First-principles data

Crystal  Symmetry  System  Method  Remark  Result
Ca2VO3  Immm, #71  -  HSE  -  cell parameter a 3.267 Å; lattice parameter b 4.635 Å; c lattice constant 9.767 Å
(110)-oriented InAl5 surface  P4/mmm, #123  6.3 Å thick  r²SCAN  -  surface energy σ 0.79 J m-2
SnF3  Fm-3m, #225  substitutional Pb impurity at the Sn site (PbSn) (site 2 of 2), 1 out of 8  mBEEF  doubtful: it includes the strain energy of another functional's geometry  ΔE_sub -0.66 eV
Hf2Fe3Sn  P6_3/mmc, #194  neutral vacancy on the Fe sublattice (VFe), 36 atoms per supercell  r²SCAN+rVV10  doubtful  net spin magnetisation per cell 26.98 Bohr magnetons
RuOs3Te4Se4  C2/m  -  TPSS  -  calculated band gap 0.00 eV
(11-20)-oriented Cu3Al surface  P3m1, #156  6.6 Å thick  GGA-PBEsol  -  electronic density of states near the Fermi level (within about 0.2 eV) 0.248 states/eV per atom
Sc6MnAs2  -  (10-10) thin film, about 12 Å thick, orientation given in the ordered crystal's axes, with hafnium in place of the outermost scandium  r²SCAN  -  net magnetic moment μ 0.04 μ_B/atom
(010)-oriented La5YSb6 surface  C2/m, #12  20.4 Å thick  HSE  -  calculated band gap 0.00 eV
Bi2IBr5  P1, #1  -  rVV10  -  Voigt–Reuss–Hill shear modulus 6.20 GPa; VRH Young's modulus 16.09 GPa; Γ-point frequency of the computational cell's topmost phonon branch 154.2 cm-1; excess enthalpy over a mechanical mixture of R-3 BiBr3 and R-3 BiI3 2.791 meV atom⁻¹; VRH Poisson's ratio 0.298
GaNbO4  Pnc2, #30  -  HSE  -  calculated minimum direct band gap 4.907 eV
Ti5Si4  P4_12_12, #92  substitutional Hf impurity at the Ti site (HfTi) (14-fold site), 1 out of 20  BEEF-vdW  -  electronic density of states near the Fermi level (within about 0.4 eV) 0.647 states/eV per atom
Ga2Ge2O7  C2/c  -  PBEsol0  -  calculated band gap 5.37 eV
HfTi2Te6  -  free-standing 2D crystal  GGA-PBEsol  -  WF 4.82 eV
(10-10)-oriented UPdSn surface  P6_3/mmc, #194  4.3 Å thick  GGA-PBEsol  -  mean nearest-neighbor separation 2.749 Å; height difference between the highest and lowest nuclei in the film 2.975 Å; closest atom–atom distance 2.706 Å
PbFCl-type CaHCl  -  substitutional Na impurity at the Ca site (NaCa), 1 out of 8  r²SCAN  -  cell parameter a 3.772 Å; c lattice constant 7.127 Å; average nearest-neighbor distance at the 4-coordinate dopant site 2.451 Å; change in average atomic volume 1.254 %
CsI2F  P4/mmm, #123  -  r²SCAN  -  electron band mass 0.35 m_e
(001)-oriented CuPtSb surface  Cmce, #64  12.9 Å thick  r²SCAN  -  mean nearest-neighbor separation 2.597 Å; height difference between the highest and lowest nuclei in the film 12.57 Å; closest atom–atom distance 2.531 Å
Sn3O4  P2_1/c, #14  substitutional Pb impurity at the Sn site (PbSn) (3-fold site), 1 out of 12  rVV10  -  ΔE_sub 0.46 eV
Pb2CdS3  Immm, #71  -  r²SCAN  -  average volume per atom 24.5 Å³/atom
(110)-oriented Fe3Al5 surface  P4/mmm, #123  6.2 Å thick  MEAM (force field)  -  surface energy σ 1.17 J m-2
(100)-oriented SnHg3Se4 surface  I-42m, #121  12.5 Å thick  WC  -  surface energy σ 0.44 J m-2
CuCd2GaS4  Cm  Zn substituting for Ga, 1 in 4  r²SCAN  -  cell parameter a 14.81 Å; lattice parameter b 3.865 Å; c lattice constant 6.994 Å; average nearest-neighbor distance at the 4-coordinate dopant site 2.385 Å; change in average atomic volume 1.187 %
InGa3Al2N6  C222, #21  -  r²SCAN  -  cell parameter a 4.539 Å; lattice parameter b 13.61 Å; c lattice constant 4.536 Å
Zr5Ge3  Fmmm  neutral Zr vacancy (site 1 of 3), 32-atom cell  r²SCAN  -  mean radial displacement of the defect's first coordination shell (positive outward) -0.025 Å; maximum atomic displacement in the host lattice 0.166 Å